DFT results

r2SCAN meta-GGA run on triclinic Y4Al4O11(001) (P1) (remark: may be polar) finished: γ_surf = 1.79 J/m^2